First-principles data

With r²SCAN+rVV10, we obtain for In$_{3}$Zr$_{3}$TiSe$_{8}$ [R-3m] an E$_{form}$ of -1.15 eV atom⁻¹.
With r²SCAN+rVV10, we obtain for Ba2ScAu3Sb4 [P-4m2] an E$_{form}$ of -0.77 eV atom⁻¹.